r2SCAN run on TiNi3-type ThPd₃ (#194) finished: volume = 18.5 Å³/atom